DFT results

According to r2SCAN+U, Ba3MnTa2O9 [P-3m1] (at 300 K) has a cubic forces at classical thermal displacements percent of harmonic of 15, a four phonon percent of heat carrying phonons scattering of 9 and a tunnelling percent of conductivity of 11.